Computed values

With HSE06 on r2SCAN geometries, we obtain for a Ga atom (bonded to 4 O; 3.65 Å from the defect) at interstitial H (charge +1; as a hydroxyl; nearest metals Ga at 2.3 Å, Zn at 2.5 Å, Zn at 2.7 Å, In at 2.8 Å and In at 3.5 Å) in amorphous phase of InGaZnO4 (270 K/ps quench) (remark: such values missed their lab check; a learned potential made the glass; includes a lasting rearrangement of the glass) a C_Q (e²qQ/h) of ⁷¹Ga of 11.1 MHz.

With HSE06 on r2SCAN geometries, we obtain for a Ga atom (bonded to 5 O at 1.85 to 1.97 Å) in non-crystalline In–Ga–Zn oxide with [In]:[Ga]:[Zn] = 2:1:1 (melt-quench model no. 1, without defects) (remark: such values missed their lab check; a learned potential made the glass) a C_Q (e²qQ/h) of ⁷¹Ga of 7.5 MHz.

Calculations on a Ga atom (bonded to 4 O; 3.58 Å from the defect) at interstitial H (charge +1; as a hydroxyl; nearest metals Zn at 2.5 Å, In at 2.7 Å, Zn at 2.8 Å, Ga at 3.0 Å and Zn at 3.0 Å) in amorphous In-Ga-Zn oxide (In:Ga:Zn = 1:3:2) with r²SCAN (remark: such values missed their lab check; a learned potential made the glass) yield a C_Q (e²qQ/h) of ⁷¹Ga of 8.5 MHz and an asymmetry parameter of the nuclear quadrupole interaction of 0.64.

Calculations on a Ga atom (bonded to 4 O; 2.42 Å from the defect) at an O vacancy (charge +2; the missing O was bonded to 1 In, 1 Ga and 1 Zn; nearest metals Zn at 2.1 Å, Ga at 2.4 Å, In at 2.5 Å, In at 3.0 Å and Zn at 3.0 Å) in non-crystalline In–Ga–Zn oxide with [In]:[Ga]:[Zn] = 4:2:3 with r²SCAN (remark: such values missed their lab check; a learned potential made the glass) yield a C_Q (e²qQ/h) of ⁷¹Ga of 31.2 MHz and an asymmetry parameter of the nuclear quadrupole interaction of 0.53.